Simulation summary

formula	space group	case	theory	result
PbZrBa₂O₆	P4/mmm	on the lattice of Ba2TiPbO6	PBE	mean nearest-neighbour (NN) spacing 2.250 Å; mean distance d_avg of the 6 nearest atoms from the Zr site 2.078 Å
SnSi11	Cm	-2.25% uniaxial strain along [001], other dimensions held	PBE	mean nearest-neighbour (NN) spacing 2.357 Å; shortest Si nearest-neighbour distance 2.325 Å; longest Si–X distance (X = first-shell neighbor) 2.547 Å
GeSi₅C₅Sn	Cm	+3.6% shear strain between [100] and [010]	PBEsol	mean nearest-neighbour (NN) spacing 1.958 Å; shortest C nearest-neighbour distance 1.881 Å; longest C–X distance (X = first-shell neighbor) 2.216 Å
Al₂Ga₂InP₅	R3m	on the lattice of InGa2Al2As5	PBEsol	mean nearest-neighbour (NN) spacing 2.463 Å; mean distance d_avg of the 4 nearest atoms from the P site 2.494 Å
Sn₄S₅Se₃	-	atomically thin sheet, +1% uniaxial strain in its plane, at right angles to a shortest lattice vector	LDA	mean nearest-neighbour (NN) spacing 2.585 Å; z_max − z_min of the atomic positions 3.050 Å; shortest Sn nearest-neighbour distance 2.552 Å; longest Sn–X distance (X = first-shell neighbor) 2.674 Å; in-plane strain perpendicular to the loading direction -0.236 %
BaS₂	C2/c	+2.25% shear strain between [100] and [010]	PBE	mean nearest-neighbour (NN) spacing 2.478 Å; shortest Ba nearest-neighbour distance 3.167 Å; longest Ba–X distance (X = first-shell neighbor) 3.284 Å
SnCs₂Br₃I₃	Fmm2	+2.4% biaxial strain in the (100) plane, other dimensions held	PBE	mean nearest-neighbour (NN) spacing 3.079 Å; shortest Br nearest-neighbour distance 2.670 Å; longest Br–X distance (X = first-shell neighbor) 2.682 Å
NbWTe₄	-	atomically thin sheet, -1% biaxial strain in its plane	r2SCAN	mean nearest-neighbour (NN) spacing 2.774 Å; z_max − z_min of the atomic positions 4.280 Å; shortest Nb nearest-neighbour distance 2.756 Å; longest Nb–X distance (X = first-shell neighbor) 2.926 Å
TiWO₄	Cmmm	+2.25% shear strain between [100] and [010]	PBEsol	mean nearest-neighbour (NN) spacing 1.971 Å; shortest Ti nearest-neighbour distance 1.962 Å; longest Ti–X distance (X = first-shell neighbor) 1.994 Å
FeNiB2	Pmn21	+1.5% uniaxial strain along [100], other dimensions held	PBE	mean nearest-neighbour (NN) spacing 1.976 Å; shortest Ni nearest-neighbour distance 2.136 Å; longest Ni–X distance (X = first-shell neighbor) 2.217 Å
HfTaNb2N4	C2/m	+2% uniaxial strain along [100], other dimensions held	PBE	mean nearest-neighbour (NN) spacing 2.200 Å; shortest N nearest-neighbour distance 2.171 Å; longest N–X distance (X = first-shell neighbor) 2.399 Å
PtTi₃S₈	R3̄m	on the lattice of Sn3PtS8	PBE	mean nearest-neighbour (NN) spacing 2.471 Å; mean distance d_avg of the 6 nearest atoms from the Ti site 2.505 Å
Mn₂CuAgAs₂	P4̄m2	on the lattice of AgCuMn2P2	PBEsol	mean nearest-neighbour (NN) spacing 2.347 Å; As-site bond distance averaged over the first neighbor shell 2.277 Å
GeSi₅C₆	P3m1	on the lattice of SnSi5C6	PBEsol	mean nearest-neighbour (NN) spacing 1.930 Å; mean distance d_avg of the 4 nearest atoms from the Ge site 1.980 Å
HfPdO₃	R3̄	+3% uniaxial strain along [0001], other dimensions held	PBE	mean nearest-neighbour (NN) spacing 2.098 Å; shortest Hf nearest-neighbour distance 2.047 Å; longest Hf–X distance (X = first-shell neighbor) 2.197 Å
TaRb₃Se₄	I4̄2m	on the lattice of Rb3VSe4	PBE	mean nearest-neighbour (NN) spacing 2.770 Å; mean distance d_avg of the 4 nearest atoms from the Ta site 2.412 Å
Ga₂InSb₂As	Imm2	on the lattice of InAl2Sb2As	PBEsol	mean nearest-neighbour (NN) spacing 2.562 Å; mean distance d_avg of the 4 nearest atoms from the Ga site 2.611 Å
HfTaC2	P4/mmm	on the lattice of TiTaC2	PBE	mean nearest-neighbour (NN) spacing 2.201 Å; mean distance d_avg of the 6 nearest atoms from the Hf site 2.207 Å
Al₃CuNi	P3m1	+1.2% shear strain between [1-100] and [0001]	PBEsol	mean nearest-neighbour (NN) spacing 2.427 Å; shortest Cu nearest-neighbour distance 2.444 Å; longest Cu–X distance (X = first-shell neighbor) 2.761 Å
VHf₃C₂N₂	P3m1	on the lattice of Nb3VC2N2	PBEsol	mean nearest-neighbour (NN) spacing 2.170 Å; mean distance d_avg of the 6 nearest atoms from the Hf site 2.231 Å
AlGa₂PAs₂	P3m1	+1% biaxial strain in the (0001) plane, other dimensions held	PBE	mean nearest-neighbour (NN) spacing 2.446 Å; shortest Ga nearest-neighbour distance 2.453 Å; longest Ga–X distance (X = first-shell neighbor) 2.494 Å
Nb₂CN	Pmm2	+2% biaxial strain in the (100) plane, other dimensions held	PBE	mean nearest-neighbour (NN) spacing 2.269 Å; shortest N nearest-neighbour distance 2.279 Å; longest N–X distance (X = first-shell neighbor) 2.299 Å
CuInAg	I4mm	on the lattice of CuInSn	rev-vdW-DF2	mean nearest-neighbour (NN) spacing 2.844 Å; mean distance d_avg of the 13 nearest atoms from the Ag site 3.180 Å
PbMgPAs	R3m	on the lattice of MgGePAs	PBEsol	mean nearest-neighbour (NN) spacing 2.452 Å; mean distance d_avg of the 4 nearest atoms from the Pb site 2.573 Å
Mo3CrN4	P-6m2	+1.6% biaxial strain in the (0001) plane, other dimensions held	PBEsol	mean nearest-neighbour (NN) spacing 2.116 Å; shortest N nearest-neighbour distance 2.061 Å; longest N–X distance (X = first-shell neighbor) 2.213 Å
InBiSb₂Te₆	-	atomically thin sheet, -1.2% biaxial strain in its plane	PBEsol	mean nearest-neighbour (NN) spacing 2.967 Å; z_max − z_min of the atomic positions 7.436 Å; shortest Bi nearest-neighbour distance 2.963 Å; longest Bi–X distance (X = first-shell neighbor) 3.213 Å
Al₂NP	P3m1	-4.5% biaxial strain in the (0001) plane, other dimensions held	PBE	mean nearest-neighbour (NN) spacing 1.991 Å; shortest Al nearest-neighbour distance 1.883 Å; longest Al–X distance (X = first-shell neighbor) 1.985 Å
HgNa₂O₂	I4/mmm	+1.2% shear strain between [100] and [001]	PBE	mean nearest-neighbour (NN) spacing 2.150 Å; shortest Hg nearest-neighbour distance 2.011 Å; longest Hg–X distance (X = first-shell neighbor) 2.011 Å
MnP-type NiSi	Pnma	+3.38% shear strain between [100] and [010]	PBE	mean nearest-neighbour (NN) spacing 2.286 Å; shortest Si nearest-neighbour distance 2.286 Å; longest Si–X distance (X = first-shell neighbor) 2.706 Å
PtFeMn	Fmm2	on the lattice of MnFeNi	PBE	mean nearest-neighbour (NN) spacing 2.390 Å; mean distance d_avg of the 12 nearest atoms from the Pt site 2.554 Å
ZnSc₂SiO₆	P2₁/c	+2.25% shear strain between [100] and [010]	PBEsol	mean nearest-neighbour (NN) spacing 1.869 Å; shortest O nearest-neighbour distance 1.763 Å; longest O–X distance (X = first-shell neighbor) 1.822 Å
Ga₂AlInAs₄	Cm	on the lattice of InAlGa2P4	PBE	mean nearest-neighbour (NN) spacing 2.409 Å; mean distance d_avg of the 4 nearest atoms from the As site 2.435 Å